First-principles data

Within PBEsol, tetragonal Ir-Al compound Ir8Al in I4/mmm is found to have a density of states within about 0.2 eV of the Fermi level of 1.026 states/eV per atom.
Within LDA, the (100) surface of Au4Ag3Sn2 in C2/m (8.7 Å film) (remark: doubtful: it includes the strain energy of another functional's geometry) is found to have a surface energy of 1.1 J/m².
A Vac_O[0] center in trigonal barium cuprate (BaCuO2) in P3_121 (36-atom supercell) was studied in r2SCAN, where its density of states within about 0.4 eV of the Fermi level equals 0.512 states/eV per atom.
An Ag_Mg center in tetragonal Mg-Ni-In compound MgNiIn5 in P4/mmm (sublattice concentration 1/4) was studied in PBEsol, where its density of states within about 0.4 eV of the Fermi level equals 0.447 states/eV per atom.